Calculations on MoO4Tl in Cmmm with PBEsol+DMFT yield a calculated bandgap energy of 0.39 eV.

Calculations on the (10-10) surface plane of BRu in P63/mmc (9.8 Å film) with HSE06 yield a calculated bandgap energy of 0.00 eV.

Calculations on the (11-20) surface plane of Au3RbSi in R3m (17.0 Å film) with HSE06 yield a calculated bandgap energy of 0.00 eV.

With HSE06+D3(BJ), we obtain for BrCl2Sc in C2/m a calculated bandgap energy of 4.59 eV.

Calculations on a (010) film of Al2Si2O7 (about 12 Å thick (on the ordered crystal's own axes), with Ga for the outermost Al) with HSE06 yield a calculated bandgap energy of 5.80 eV.

Calculations on AmP in Fm-3m with HSEsol yield a calculated bandgap energy of 0.00 eV.

With HSE06, we obtain for the (010) surface plane of GaO3V in Cmcm (12.1 Å film) (remark: not the ground state; doubtful: the cells may be in different spin or electronic states, so their differences needn't come from the stated change) a calculated bandgap energy of 2.86 eV.

With HISS, we obtain for the (001) surface of PtSbAs in P21/c (9.4 Å film) a calculated bandgap energy of 0.00 eV.

With HSE06+D3(BJ), we obtain for Mo2NbSe6 in Cm a calculated bandgap energy of 0.00 eV.

With HSE06, we obtain for Ir3NiZr2 in R-3m a calculated bandgap energy of 0.00 eV.

With HSE06, we obtain for Sc6Al2N in Fm-3m a calculated bandgap energy of 0.00 eV.

With EV93, we obtain for CoPtW2 in I4/mmm a calculated bandgap energy of 0.00 eV.